DFT results

1. SnO (space group Pmn21), F on O's site: DD-RSH-CAM transition level above valence band (+1/-1) 2.07 eV, transition level below conduction band (+1/-1) 0.34 eV
2. WSr₃N₄ (space group Pmn2₁), Va_W: HSE06 transition level above valence band (+1/0) 1.92 eV, transition level below conduction band (+1/0) 1.21 eV, transition level above valence band (0/-1) 2.41 eV, transition level below conduction band (0/-1) 0.72 eV
3. β-tellurium dioxide, F_O, site 8c at 0.21 0.08 0.67: DD-RSH-CAM transition level above valence band (+1/-1) 3.21 eV, transition level below conduction band (+1/-1) 0.83 eV
4. wurtzite beryllium selenide (space group P6₃mc), O_Se: HSE06 transition level above valence band (0/-2) 3.21 eV, transition level below conduction band (0/-2) 0.92 eV